Formula	Space group	Case	measured	Theory	E_surf [J/m^2]
Ni3 Sn4	C2/m, #12	(001) surface, 15.0 Å thick film	-	DFT-PBEsol	1.09
wurtzite InAs	P63mc	(11-20) surface, 4.3 Å film	InAs (F-43m): surface energy 0.43 J/m² (single crystal, (110) face, indentation)	PET-OMat-S (machine-learned potential)	0.35